DFT results

formula	space group	case	functional	remark	result
orthorhombic barium chloride	Pnma	-	optB88-vdW	-	calculated Eg (direct) 5.025 eV
Sr2TiMnO6	Fm-3m	+2.4% biaxial strain in the (001) plane	LDA	doubtful	direction-averaged hole mass mh (harmonic mean) 2.469 m_e
PbHgS2	R3m	-	HSE06@PBE	-	calculated Eg (direct) 1.785 eV
ordered PbHf0.5Ti0.5O3	Fm-3m	-1.2% uniaxial strain along [110]	mBJ	-	electron band mass 1.10 m_e
ZrO2	P42/nmc	+1% uniaxial strain along [001]	PBEsol	-	lowest Γ-point phonon frequency excluding acoustic modes (imaginary reported as negative) 105.8 cm^-1
CuGaCl4	P2/m	-	PBE+D3(BJ)	doubtful	direction-averaged hole mass mh (harmonic mean) 4.772 m_e
RuRh2Co3	P3m1	-	LAK	-	density of states N(E) averaged over approximately EF ± 0.2 eV 0.930 states/eV per atom; electron spin polarization in an energy window around EF -15.39 %; maximum atom-resolved spin moment 2.085 μ_B
CoPt3Cu3	Imm2	+0.75% biaxial strain in the (001) plane	EAM (force field)	-	volume 13 Å3/atom
SnSiC2	P63mc	-	PBE+D3	-	lowest Γ-point phonon frequency excluding acoustic modes (imaginary reported as negative) 85.20 cm^-1
Nb3AlC2	P63/mmc	+2% biaxial strain in the (0001) plane	WC	-	calculated band gap Eg 0.0 eV
Nb2CO	P-6m2	+1.5% shear strain between [11-20] and [1-100]	PBE	-	density of states N(E) averaged over approximately EF ± 0.2 eV 0.120 states/eV per atom; strain energy per atom 1.078 meV per atom; τ_shear 2.114 GPa
rock-salt LiBr	Fm-3m	+1.8% shear strain between [001] and [110]	r2SCAN	-	strain energy per atom 0.441 meV per atom; τ_shear 0.383 GPa
AlB3N2As2	Pmm2	-	rev-vdW-DF2	-	formation energy per atom 0.0 eV/atom
zinc metasilicate	C2/m	-2.4% biaxial strain in the (010) plane, other dimensions held	rigid-ion Morse (force field)	doubtful: it relaxed to a cell whose proportions differ from the given one's by over 8%	strain energy per atom 10.94 meV per atom; ⟨σ∥⟩ (tension positive) -6.857 GPa
GaBP2	P3m1	+2% uniaxial strain along [0001], other dimensions held	PBE	-	lowest Γ-point phonon frequency excluding acoustic modes (imaginary reported as negative) 125.5 cm^-1
MnNiTe2	P-3m1	-	PBEsol	-	length of lattice vector a 3.977 angstrom; c-axis length 5.568 angstrom; D_calc 8.032 g/cc; mean NN distance 2.667 angstrom